(2×2)-O_hcp/Ru(0001) at θ_O = 0.25, F atom (bonded to 3 Ru of the surface) of reacted SF4 (split into F3S (on Ru) and F (on Ru)), coverage 0.99 per nm² | r2SCAN ΔSCF on r2SCAN+rVV10 geometries (remark: its lab check passed, but had no case like this; other products may be lower) | fluorine 1s electron binding energy below the Fermi level after calibration against a single experimental peak: 683.02 eV